Calculated properties

We ran HSE06 (partly with r²SCAN force constants) + T-matrix and Boltzmann transport on a Ga substitutional on Sn (GaSn) in rutile stannic oxide (No. 136) (charge +1, no free-carrier scattering, 1e20 defects/cm³, averaged over directions) (remark: the same calculation in r2SCAN missed its lab check on dopants that give free carriers; the defect's scattering is probably a little low) and found that its loss of lattice thermal conductivity (LTC) at 300 K is 33 % and its extra thermal resistivity at T = 300 K is 10 m K/kW.

When the reaction between surface-bound RuCl4 and Al that leaves RuCl3 and AlCl adsorbed on a RuAl(110) surface terminated by both aluminum and ruthenium is calculated with harmonic transition-state theory on rev-vdW-DF2 (remark: this method missed its lab check on barriers), the log10 of the forward rate coefficient in s⁻¹ per surface site at 200 °C, for unit coverages of the reactants is 7.2, the log10 of the forward rate coefficient in s⁻¹ per surface site at 300 °C, for unit coverages of the reactants is 8.3, the log10 of the forward rate coefficient in s⁻¹ per surface site at 400 °C, for unit coverages of the reactants is 9.1 and the lg(k_rev/s⁻¹) at 300 °C, site-normalised, unit coverages is 6.8.

When H2O (one molecule) on free-standing h-BN monolayer with a mono-H-terminated 13-atom pore (the three rings about one B, 9 rim atoms) is calculated with RPBE-D3(0) on r²SCAN+rVV10 geometries (remark: r2SCAN+rVV10 missed its lab check on the few such cases measured; partly strain, at r2SCAN+rVV10's lattice constant; only a gas that has settled in a well meets a barrier), the energy at the translocation transition state relative to the isolated gas species and membrane is -0.30 eV.

We ran PBE0-D3(BJ)//ωB97X-D3(BJ) on the gas-phase chlorination of allyl(dicarbonyl)cyclopentadienylmolybdenum by BCl3, giving dicarbonylchlorido(cyclopentadienyl)molybdenum and BCl2CH2CHCH2 (remark: not checked against measurements) and found that its H(TS) − ΣH(isolated starting reactants) at 298 K for step 1 of 2 on the singlet path is 51.1 kJ mol⁻¹.

We ran r²SCAN on an O atom (bonded to 1 In, 1 Ga and 1 Zn; 3.05 Å from the defect) at interstitial H (charge -1; as H on metal; nearest metals In at 1.8 Å, In at 2.1 Å, Zn at 2.2 Å, Zn at 2.4 Å and Zn at 3.2 Å) in amorphous mixed oxide of indium, gallium and zinc in the atomic proportions 1:1:4 (remark: not checked against measurements; a learned potential made the glass; usually not the lowest form at this charge; without the cell's charged background, about 0.2 eV higher per unit of positive charge; with the core hole its sign may differ) and found that its initial-state O 1s binding energy relative to the average for oxygen in the defect-free film is -0.28 eV and its O 1s BE shift (initial state only, same atom, defective minus pristine) is -0.03 eV.

We ran HISS on a complex of a S substitutional on O and a H interstitial defect (S_O–H_i) in monoclinic hafnium dioxide (on the O site with 3 Hf neighbours at a mean 2.08 Å, net spin 1 μB at charge 0 and 0 μB at charge -1) (remark: one charge is never the lowest (negative U); this method missed its lab check) and found that its (0/-1) level relative to the valence band maximum is 3.35 eV and its (0/-1) level's depth below the conduction band minimum is 3.23 eV.

We ran LAK on r²SCAN geometries on an O atom (bonded to 2 Ga and 1 Zn; 3.08 Å from the defect) at interstitial H (charge +1; as a hydroxyl; nearest metals Zn at 2.4 Å, In at 2.5 Å, Zn at 2.6 Å, Ga at 2.8 Å and Zn at 3.5 Å) in amorphous mixed oxide of indium, gallium and zinc in the atomic proportions 1:3:2 (remark: such values missed their lab check; a learned potential made the glass) and found that its ¹⁷O quadrupole coupling constant (C_Q) is -2.84 MHz.

We ran CCSD(T) with measured sublimation enthalpies on the reaction 1/2 [Al(CH3)2Cl]2(g) + 1/4 [CuCl]4(g) → Cu(s) + Al(CH3)Cl2(g) + CH3(g) and found that its heat of reaction at 298 K (ΔH) is 1.52 eV.

When the aqueous oxidation of the Ge-Ge bond of Ge(OGeH3)2(GeH3)-GeH3 (a cluster model of germanium under its native oxide) by HO2⁻ (3 further explicit waters, etchant at 1 mol/L, multistep oxidation) is calculated with ωB97M-V/SMD//B3LYP-D4 (remark: this method missed its lab check), the electronic energy change on forming the reactant complex from the isolated reactants is -49.6 kJ mol⁻¹, the electronic energy of the intermediate (IM, adduct) relative to the separated-reactant asymptote is -62.4 kJ mol⁻¹, the electronic energy of the second transition state relative to the separated reactants (Ge-O forms, Ge-Ge breaks and O-O breaks) is 9.9 kJ/mol and the E_el(product complex) − E_el(separated reactants) is -434.3 kJ mol⁻¹.

When one Br atom on a free-standing h-BN sheet one atomic layer thick with a hole made by removing one six-membered ring, its 6 edge atoms each bearing a single H is calculated with transition-state theory on rev-vdW-DF2 on r²SCAN+rVV10 geometries (remark: not checked against measurements; the atom probably desorbs more easily than it passes; rough, by a factor of ten or more; no tunnelling), the base-10 logarithm of the through-sheet barrier-crossing rate in s⁻¹ (from the landing position, 25 °C) is -9.3 and the base-10 logarithm of the through-sheet barrier-crossing rate in s⁻¹ (from the landing position, 400 °C) is 2.2.

We ran BEEF-vdW on rescaled rev-vdW-DF2 geometries on a layer of atomic H on the TiN(100) surface (9.8 H atoms/nm²) (remark: the same calculation in rev-vdW-DF2 missed its lab check on pure metals; metastable, as a structure with two adatoms bonded lies lower) and found that its E_ads per H atom (reference ½ H2 gas, exothermic < 0) is 0.46 eV.

We ran HISS on a F interstitial (F_i) in cubic calcium difluoride (net spin 0 μB at charge +1 and 1 μB at charge 0) (remark: the spin is unsure; may be a broken-symmetry spin state; one vibration describes it poorly; such values missed their lab check) and found that its Huang–Rhys S of the final charge state +1 after a vertical transition at the geometry of charge state 0 is 65, its effective phonon energy ħΩ in charge state +1, along the +1/0 configuration coordinate is 26 meV, its Huang–Rhys S of the final charge state 0 after a vertical transition at the geometry of charge state +1 is 110, its effective phonon energy ħΩ in charge state 0, along the +1/0 configuration coordinate is 25 meV and its full width at half maximum of the emission band at 0 K for electron capture at charge +1 is 0.56 eV.

When a complex of a Ga substitutional on Ti and an O vacancy defect (GaTi–VO) in rutile (titania) (charge +2, spin 1/2, about C1 symmetry) is calculated with PBEsol on HSE06 geometries, the summed spin population Σρ(Ga) is -0.01 electrons, the summed spin population Σρ(O) is 1.09 electrons and the summed spin population Σρ(Ti) is -0.08 electrons.

When a P substitutional on Mg (PMg) in ordered Mg0.25Zn0.75Se (No. 215) (an ordered alloy, in the growth that favours it most, with chemical potentials relative to the elements of 0 eV for P and -2.59 eV for Mg) is calculated with r²SCAN with HSE06 band edges (remark: an unsure finite-size correction; not checked against measurements), the E_f(q = +3, E_F = E_VBM) is -0.24 eV.

When the gas-phase dissociation ScEt2(NH2) → ScEt2 + NH2 is calculated with ωB97M-V//ωB97X-D3(BJ) (remark: not checked against measurements), the bond dissociation energy (BDE) at 0 K is 4.46 eV.

We ran r²SCAN on an O atom (bonded to 3 In; 2.93 Å from the defect) at an O vacancy holding one H (charge +1; as H on metal; the missing O was bonded to 3 In; nearest metals In at 2.1 Å, In at 2.2 Å, In at 2.3 Å, In at 3.1 Å and In at 3.2 Å) in amorphous In2O3 (a-In2O3) (remark: such values missed their lab check; a learned potential made the glass) and found that its ¹⁷O quadrupole coupling constant (C_Q) is 5.55 MHz and its η_Q is 0.31.

When a C atom (in C4H11HfO2; bonded to 3 H and C; one of 2 alike) of the adsorbed product of the step O-Hf(OEt)3* → O-HfH(OEt)2* + MeCH=O (earlier: Hf(OEt)4 monomer binds at O-H and loses OEt as EtOH) on hydroxylated α-cristobalite SiO2(101) (single silanols, 4.9 OH/nm²) (coverage 0.61 per nm²) is calculated with r²SCAN ΔSCF on r²SCAN+rVV10 geometries (remark: its lab check passed, but had no case like this; the product may have lower forms), the binding energy E_b of the carbon 1s level with respect to the vacuum level of the surface without adsorbates (calibrated to one measured line) is 290.31 eV.

We ran RPBE//rev-vdW-DF2 on *CH3CH2I → *C2H5 + *I on Ir(111) predosed with fluorine to 11.6 atoms nm⁻² (1.03 nm² cell) and found that its reaction barrier measured from the adsorbed reactant is 0.58 eV, its activation energy of the reverse reaction from the separately adsorbed products is 1.19 eV and its E_TS(covered) − E_TS(clean), both relative to the gas phase is -0.68 eV.

We ran r²SCAN on a single Ti interstitial in amorphous SiOₓ, x = 1.5 (charge +2, mean over cells' lowest sites) (remark: the glass is a bond-switching model) and found that its total magnetic moment is 2 μB.

We ran ωB97M-V//r²SCAN+rVV10 on the reaction Mn* + Cl* + CH3COOH(g) → Mn(CH3COO)* + HCl(g) at a top Mn atom (originally bonded to 5 Cl) on MnCl2(10-14) (1.58 nm² cell) (remark: not checked against measurements) and found that its ligand uptake energy (negative = exothermic) is 0.04 eV.

We ran harmonic transition-state theory on RPBE//rev-vdW-DF2 on the reaction PH3* → PH2* + H* on Mo/Si-terminated tetragonal MoSi2(110) and found that its log10 of the forward rate constant in s⁻¹ at 200 °C is 3.9, its log10 of the forward rate constant in s⁻¹ at 300 °C is 5.3, its log10 of the forward rate constant in s⁻¹ at 400 °C is 6.3, its lg(k_rev/s⁻¹) at 300 °C, site-normalised, unit coverages is 7.4 and its log10 of the probability of reaction per surface impingement from the gas at 300 °C is -2.1.

We ran ωB97M-V/C-PCM//B3LYP-D4 on aqueous Si-N scission with HF as the etching species (SiF3-NHCH3 cluster for SiCN) (3 further explicit waters, etchant at 1 mol/L, associative path) (remark: this method missed its lab check) and found that its ΔG_TS4 relative to infinitely separated reactants (Si-N broken, 3 H transferred), 25 °C is 0.5 kJ mol⁻¹ and its ΔG(separated reactants → product complex) at 25 °C is -104.3 kJ mol⁻¹.

We ran rev-vdW-DF2 on Al(CH3)2Cl* → Al(CH3)2* + Cl* on the Al-terminated Al3Ti(110) surface with 3.6 CH3CH(CH3)O/nm² preadsorbed (1.4 nm² cell) (remark: this method missed its lab check on clean surfaces' barriers; the saddle has no imaginary mode on a rigid slab; the layer rearranges into a higher form than its reference, and a lower one may exist; it binds differently on the clean surface; the clean surface's value is doubtful) and found that its E_TS(covered) − E_TS(clean), both relative to the gas phase is 0.66 eV.

We ran LAK on r²SCAN geometries on an In atom (with a share of the trapped electrons; neighbours O at 2.19, 2.24, 2.28 and 2.38 Å; nearest metal In at 2.81 Å; 2.91 Å from the defect) at interstitial H (charge -1; as a hydroxyl; nearest metals Zn at 2.4 Å, In at 2.6 Å, In at 2.9 Å, In at 3.0 Å and In at 3.0 Å) in a-InZnO (In:Zn = 5:1) (remark: such values missed their lab check, which had only other elements; a learned potential made the glass; the structure isn't a minimum in HSE06; it may ionize in a larger cell; metals trap two of the electrons, and in HSE06 such forms are almost never as stable as charge +1; includes a lasting rearrangement of the glass) and found that its ¹¹⁵In NQCC (C_Q) is -252 MHz and its η_Q is 0.53.

We ran optB86b-vdW on r²SCAN geometries on Os on Nb's site in NbN (P-6m2) (rich limits set by the pure elements or spontaneous vacancies, ignoring other compounds) (remark: not checked against measurements) and found that its heat of solution of bulk osmium at the Nb-rich limit is 4.52 eV and its heat of solution of bulk osmium at the N-rich limit is 1.85 eV.

When the reaction N(surface) + 3/2 F2(g) → 3 F(surface) + 1/2 N2(g) on AlN(0001), with three F for every four top Al atoms, after replacing 6.0 N per nm² by 3 F each (1.00 nm² cell) is calculated with r²SCAN+rVV10 (remark: not checked against measurements; a rebuilt layer, which a real surface needn't reach; the polar slab has an unscreened field), the average reaction energy from zero to this coverage is -11.94 eV.

When a rearranged form of fluorinated α-Al2O3(1-102), with terminal F and bridging F, after replacing 1.6 O per nm² by 2 F each (1.22 nm² cell) is calculated with r²SCAN+rVV10 (remark: a rebuilt layer, which a real surface needn't reach; from a provisional projection), the mean ICOHP of the intact back bonds to F before the modification (lifted surface Al bonded to 2 F of the added atoms) is -5.14 eV and the mean ICOHP of the intact back bonds to F after the modification (lifted surface Al bonded to 2 F of the added atoms) is -5.29 eV.

We ran r²SCAN with HSE06 band edges + a polaron self-interaction correction on Sr on Si's site in Si2CN4 (Aea2) (remark: such peaks were too low in GaN) and found that its E_em (radiative e⁻ capture, initial charge -1) is 2.36 eV.

We ran HSE06 on r²SCAN geometries on a Zn atom (bonded to 4 O; 2.39 Å from the defect) at an O vacancy holding one H (charge +1; as H on metal; the missing O was bonded to 2 Ga and 2 Zn; nearest metals Zn at 1.9 Å, Ga at 1.9 Å, Zn at 2.4 Å, Ga at 2.4 Å and Zn at 3.4 Å) in a-GaZnO (Ga:Zn = 2:1) (remark: such values missed their lab check; a learned potential made the glass) and found that its nuclear quadrupole coupling constant C_Q of ⁶⁷Zn is -24.0 MHz.

When zinc- and tin-codoped wurtzite AlN, with 25% and 25% of cation sites occupied, respectively (stress-free, one quasi-random Al24Zn12Sn12N48 cell, uniform polarization reversal through the layered hexagonal structure) is calculated with r²SCAN+rVV10, the V_TS per cation is 22.75 Å³, the saddle-point c/a ratio is 1.323 and the calculated band-gap energy (at the transition state) is 0.62 eV.

When N replacing O, plus added F, near the interface of an amorphous Al2O3 layer on amorphous InGaZnO4 (6.5 Å into the amorphous InGaZnO4 from interface 1) is calculated with HSE (remark: one site in one model; includes a wider rearrangement of the stack; an unsure charge correction; its depth differs with its charge; not checked against measurements), the detachment energy of fluorine as a free atom, with the charge state staying at +6 is 4.91 eV, the energy gain on capture of a free F atom (positive if bound), Fermi level at the a-InGaZnO4 valence band maximum is 2.61 eV and the E_bind of F (isolated-atom reference, positive = stable against loss of the atom), E_F at mid-gap of amorphous InGaZnO4 is 3.92 eV.

When an O vacancy near the interface of HfSiO4 on Si(001) (2.7 Å into the amorphous HfSiO4 from interface 1, the upper (001) face of Si against HfSiO4, at a site bonded to 2 Hf + 1 Si) is calculated with TASK (remark: one site in one model; a metastable level in HSE06; includes a wider rearrangement of the stack; not converged with the cell's size; a lower structure may be missing; the same calculation in HSE06 missed its lab check), the +2/+1 CTL with respect to the VBM of Si is 0.78 eV.